Computed values

Q: What does HSE06 (relaxed in HSE06) give for oxygen vacancy in amorphous In–Zn–O (In:Zn = 1:2) (no. of sampled sites that can trap electrons: 23, Fermi level position: CBM) (remark: a learned potential made the glass; not checked against measurements)?
A: The share of sites whose stable charge is 0 is 17 %.